First-principles data

Task: estimate the HSE06 result for migration of the Au interstitial in zinc blende Si0.5Ge0.5 (an ordered alloy, path: the lowest for long-range travel, charge +1) (remark: a rival form or path lies close; not checked against measurements).
Answer: migration volume (positive if pressure raises the barrier) -3.0 Å³, minimum ∂E_m/∂ε_biax over orientations, (001) plane, tensile strain positive 21 meV/%, highest slope of migration energy vs. tensile biaxial strain in the (001) plane among hop orientations 21 meV/%, lowest (signed) strain coefficient of the migration energy among orientations, under uniaxial tension along [110] 0 meV/% and maximum strain derivative of the migration barrier over orientations, uniaxial stress along [110] (tensile strain positive) 20 meV/%

Task: estimate the rev-vdW-DF2 result for AlH2Br* dissociation to AlHBr* + H* at the (110) surface of molybdenum (remark: this method missed its lab check).
Answer: reaction barrier measured from the adsorbed reactant 0.02 eV and apparent activation barrier, referenced to the gas-phase reactant -3.10 eV

Q: What does PBEsol give for wurtzite-structure AlN containing 8.33 at.% zinc and 8.33 at.% hafnium relative to total cations ((0001)-oriented film at 0% biaxial strain, single Al40Zn4Hf4N48 special quasirandom structure) (remark: the same calculation in HSE06 missed its lab check)?
A: The computed energy band gap (counting any defect levels) is 2.51 eV.

Task: estimate the DD-r²SCAN result for a Be_{i} center in diamond cubic elemental silicon (N↑ − N↓ equivalent to 1 μB at q = +1 and 0 μB at q = 0, higher-lying local minimum at q = 0) (remark: such barriers missed their lab check, and real ones can be far lower).
Answer: Marcus barrier for electron capture in charge state +1 0.18 eV and classical hole trapping barrier from configuration-coordinate potential energy curves, defect charge 0 before capture 1.79 eV

Q: What does HSE06 on r²SCAN geometries give for an O atom (bonded to 4 In; 2.84 Å from the defect) at interstitial H (charge -1; as H on metal; nearest metals Ga at 1.7 Å, In at 1.8 Å, Zn at 2.7 Å, In at 3.2 Å and In at 3.3 Å) in amorphous In-Ga-Zn-O (In:Ga:Zn = 3:1:1) (remark: such values missed their lab check; a learned potential made the glass; usually not the lowest form at this charge)?
A: The ¹⁷O QCC (C_Q) is 1.83 MHz.

Task: estimate the ωB97M-V//ωB97X-D3(BJ) result for the gas-phase DEA reaction GeHF2 + e⁻ → GeF2 + H⁻ (remark: not checked against measurements).
Answer: thermochemical threshold E_th(0 K) 0.17 eV

Q: What does rev-vdW-DF2 give for CH2NH2 adsorbed on the Al/Sc-terminated Al3Sc(111) surface (remark: this method missed its lab check)?
A: The formation energy E_f with respect to gaseous CH4, NH3 and H2 is 0.45 eV.

Task: estimate the RPBE + defect scattering theory result for Cu on Al's site in CuAl2 in I4/mcm (remark: not checked against measurements).
Answer: isotropic average of the dilute-limit defect resistivity per at.% 2.19 μΩ cm per at.%